compound  case  functional  remark  q_Bader(Ne) [e]  Δr_max of the host atoms [Å]  glass strain energy [eV]
amorphous Sc2O3  one Ne atom, at one cell's lowest site, centred 2.47 Å from the nearest atom of the undisturbed glass, closest contact Ne to O 2.54 Å, at rest  r²SCAN+rVV10  a learned potential made the glass  -0.06  0.09  0.05
MgSiO₃ (amorphous)  one Ne atom, static geometry at the minimum-energy site of one simulation cell, centre 2.51 Å from the closest atom of the guest-free glass, closest contact Ne···O = 2.68 Å  r²SCAN+rVV10  a learned potential made the glass  -0.04  0.18  0.03